First-principles data

Formula, Space group, Functional, Electron effective mass [electron masses]
AgCuAs2O6, C2/c, r2SCAN, 0.71
La3BeTiS7, P6_3, r2SCAN, 6.70
K2Li2ThO4, C2/m, r2SCAN, 0.56
NaAg3F4, Pmmn, r2SCAN, 0.57
CdInGaTe2Se2, C2, r²SCAN+rVV10, 0.17
LiZnVO4, Imma, r2SCAN, 5.90
CaMoO4, I4_1/amd, r2SCAN, 1.30
Mg3MnH7, P6_3/mmc, r2SCAN, 1.30
K2SmTbO4, P2/m, r2SCAN, 0.72
Zn3Ga2Cr12Se24, I-4m2, r2SCAN, 0.24
RbGaHfBr6, P-31c, r²SCAN+rVV10, 11.00
cristobalite-type BAsO4, I-4, r2SCAN, 0.67
La7PdCl12, P-1, r²SCAN+rVV10, 2.60
AuRu(PO4)2, P-1, r2SCAN, 2.50
Mg(VO)2(PO4)2, C2, r²SCAN+U, 7.30
SrRuO4Cl, P-1, r2SCAN, 6.70